Computed values

MgCoAs2O7 in P21/c by r2SCAN+U => O 2p PDOS per atom integrated over occupied states 5.1, oxygen 2p band centre (filled states only, valence band top at zero) -3.28 eV